Compound & Symmetry & Theory & Directionally averaged hole effective mass (harmonic mean) [m₀] & VRH shear modulus G [GPa] & Young's modulus (Voigt–Reuss–Hill average) [GPa] & Voigt-Reuss-Hill Poisson ratio ν_VRH & Longitudinal wave velocity of the polycrystalline aggregate [km/s] \\
\hline
MgWO4 & Cmcm & GGA-PBEsol & 1.422 & 41.16 & 101.0 & 0.227 & 4.526 \\